{"compound": "carbon (C)", "space_group": "Fd-3m", "system": "Frank partial bounding an intrinsic stacking fault, Burgers vector 1/3⟨111⟩, line along ⟨110⟩, fault plane (111), core structure: 5/7 ring, with every atom fourfold, dipole array with cores 11 Å apart", "method": "DFT (r2SCAN)", "remark": "this method missed its lab check; the structures' cores lie at unlike spacings", "core energy above that of the lowest structure in r2SCAN [eV/Å]": 0.264}
{"compound": "silicon (Si)", "space_group": "Fd-3m", "system": "90-degree Shockley partial, Burgers vector 1/6⟨112⟩, line along ⟨110⟩, glide plane (111), core structure: glide set, with the single-period reconstruction, dipole array with cores 19 Å apart", "method": "dielectric-dependent r2SCAN hybrid on r2SCAN geometries", "remark": "the same calculation in r2SCAN missed its lab check", "core energy above that of the lowest structure in r2SCAN [eV/Å]": 0.059}